Calculated properties

PBEsol predicts that cubic NbN (Fm-3m) (in compression along [100], other stresses relaxed) (remark: in r2SCAN the structure is unstable, or nearly so, even before it's strained) has a true compressive stress (at 12% compressive strain) of 155.5 GPa, a true compressive stress (at 14% compressive strain) of 198.2 GPa, a true compressive stress (at 16% compressive strain) of 251.7 GPa, a true compressive stress (at 18% compressive strain) of 307.7 GPa, a true compressive stress (at 20% compressive strain) of 364.6 GPa and a true compressive stress (at 22% compressive strain) of 422.9 GPa.